Computed values

HSEsol predicts that a (101) film of Ti4SiBi2 (about 9 Å thick (on the ordered crystal's own axes), with Hf for the outermost Ti) has a computed band gap of 0.00 eV.